DFT results

When the gas-phase reaction Sn(iBu)Cl3 → SnHCl3 + Me2C=CH2 is calculated with transition-state theory on ωB97M(2)//PBE0-D3(BJ) (remark: not checked against measurements), the log10 of the high-pressure rate constant in s⁻¹ (200 °C) is -17.2, the log10 of the high-pressure rate constant in s⁻¹ (300 °C) is -11.9 and the log10 of the high-pressure rate constant in s⁻¹ (400 °C) is -8.2.
We ran RPBE//r²SCAN+rVV10 on an initially uncovered monoclinic-phase HfO2 (-111) facet following adsorption of 5.3 HF per square nanometre (1.31 nm² cell) (remark: a rebuilt layer, which a real surface needn't reach) and found that its shift of the vacuum level from the unmodified surface (against the potential deep in the slab) is -0.01 eV.
We ran HSE06 on r²SCAN geometries on an In atom (neighbours O at 2.09, 2.13, 2.14, 2.20, 2.26 and 2.47 Å; nearest metal In at 3.01 Å; 3.71 Å from the defect) at interstitial H (charge 0; as H on metal; nearest metals In at 2.0 Å, In at 2.1 Å, Zn at 3.1 Å, In at 3.2 Å and In at 3.5 Å) in amorphous indium zinc oxide with an atomic In:Zn ratio of 5:1 (remark: a learned potential made the glass; the structure isn't a minimum in HSE06; this method's Ga and In couplings were 30 to 70% too small in two measured radicals; the isotropic part lacks core polarization; this form is never the stable one in HSE06) and found that its isotropic ¹¹⁵In hyperfine coupling is -75.2 MHz, its principal ¹¹⁵In hyperfine value (smallest in size) is -72.7 MHz, its principal ¹¹⁵In hyperfine value (middle in size) is -76.1 MHz and its principal ¹¹⁵In hyperfine value (largest in size) is -76.8 MHz.
We ran r²SCAN+rVV10//rev-vdW-DF2 on SiH2I2 adsorbed on Ru/Si-terminated CsCl-type RuSi(110) (remark: the same calculation in rev-vdW-DF2 missed its lab check on binding energies) and found that its harmonic free energy of adsorption at 10 Pa (200 °C) is -0.80 eV, its harmonic free energy of adsorption at 10 Pa (300 °C) is -0.54 eV and its harmonic free energy of adsorption at 10 Pa (400 °C) is -0.27 eV.
We ran RPBE//rev-vdW-DF2 on adsorbed NO on the (321) surface of molybdenum (1.11 nm² cell) (remark: lies above a mixture of thinner and denser layers in rev-vdW-DF2) and found that its mean adsorption energy per adsorbate (negative if bound) (6.3 per nm²) is -2.72 eV and its mean adsorption energy per adsorbate (negative if bound) (12.6 per nm²) is -2.25 eV.
We ran r²SCAN+rVV10 on rescaled rev-vdW-DF2 geometries on Ta substituting for one Si atom at a depth of 1.9 Å in Si-terminated NbSi2(10-12) (remark: the same calculation in rev-vdW-DF2 missed its lab check on pure metals) and found that its substitution energy (Ta taken from solid Ta, Si returned to solid Si) is 1.63 eV and its segregation energy (from the like site 4.1 Å deep, negative if this site is favored) is -0.19 eV.
When polar orthorhombic (Pca21) Hf0.5Zr0.5O2 with Ce on 6.25% of the cation sites ((001) film at -2% biaxial strain, one quasi-random Hf15Zr15Ce2O64 cell, single domain, axis 1 the long one and 3 along the polarization as counted from fluorite) is calculated with r²SCAN+rVV10 (remark: not checked against measurements), the piezoelectric constant d33,f of a clamped film (along its normal) is -2.44 pm/V.
When P in place of one Al atom in the top plane of the Al-terminated RuAl(100) surface is calculated with r²SCAN+rVV10 on rescaled rev-vdW-DF2 geometries (remark: the same calculation in rev-vdW-DF2 missed its lab check on pure metals), the substitution energy (P taken from gaseous PH3 minus 3/2 H2, Al returned to solid Al) is -0.17 eV and the segregation energy (from the like site 5.8 Å deep, negative if this site is favored) is 0.12 eV.
We ran ωB97X-D3(BJ) on gaseous GeClBr2⁺ (singlet, cation of: dibromochlorogermyl radical) and found that its Hirshfeld charge on the Ge atom is 0.59 e, its Hirshfeld charge on the Cl atom is 0.08 e and its Hirshfeld charge on each Br atom is 0.17 e.
We ran PBE0-D3(BJ)//ωB97X-D3(BJ) on GeO⁻ formation by electron attachment to gas-phase GeOI with loss of a neutral iodine atom (remark: not checked against measurements) and found that its thermochemical threshold energy at 0 K is 0.23 eV.
We ran r²SCAN on the nearest metal to an H on metal at interstitial H (charge -1) in a-InGaZnO4 obtained at a quenching rate of 3 K ps⁻¹ (remark: such values missed their lab check; a learned potential made the glass; most sites include a lasting rearrangement of the glass; most sites probably have a lower form) and found that its size of the quadrupole coupling C_Q of ⁶⁷Zn (mean over 15 sites where that is Zn) is 19.2 MHz, its size of the quadrupole coupling C_Q of ⁶⁷Zn (lowest of 15 sites where that is Zn) is 5.9 MHz, its size of the quadrupole coupling C_Q of ⁶⁷Zn (highest of 15 sites where that is Zn) is 36.1 MHz, its scatter (1σ) of the size of the quadrupole coupling C_Q of ⁶⁷Zn (over 15 sites where that is Zn) is 9.8 MHz, its size of the quadrupole coupling C_Q of ⁶⁷Zn (mean over the 10 sites where it's bonded to 3 O and 1 H) is 19.8 MHz and its size of the quadrupole coupling C_Q of ⁶⁷Zn (mean over the 5 sites where it's bonded to 4 O and 1 H) is 18.0 MHz.
We ran r²SCAN+rVV10 on the tetragonal P42/nmc phase of HfO2 with Si on 6.25% of the cation sublattice and charge-uncompensated vacancies on 3.12% of the O sublattice (stress-free, one quasi-random Hf30Si2O62 cell) and found that its volume per cation site is 32.66 Å³.